Simulation summary

compound	space group	method	result
monoclinic Hf3ZrSi4	No. 6	r2SCAN	states at Fermi level with spin-orbit coupling 0.18 per eV per atom; cohesive energy with spin-orbit coupling 6.17 eV/atom
tetragonal WCrNi14	No. 123	r2SCAN	states at Fermi level with spin-orbit coupling 1.15 per eV per atom; cohesive energy with spin-orbit coupling 4.67 eV/atom
tetragonal Ni5AlTe2	No. 139	r2SCAN+rVV10	states at Fermi level with spin-orbit coupling 0.37 per eV per atom
tetragonal YCoSb2	No. 129	r2SCAN	states at Fermi level with spin-orbit coupling 0.37 per eV per atom
orthorhombic Hf2Mn3Ge4	No. 69	r2SCAN	states at Fermi level with spin-orbit coupling 0.34 per eV per atom
PtGeSi	P21/c	r2SCAN	states at Fermi level with spin-orbit coupling 0.37 per eV per atom
cubic MgPtZn4	No. 216	r2SCAN	states at Fermi level with spin-orbit coupling 0.08 per eV per atom; cohesive energy with spin-orbit coupling 2.49 eV/atom
hexagonal RhSn	No. 194	r2SCAN	states at Fermi level with spin-orbit coupling 0.36 per eV per atom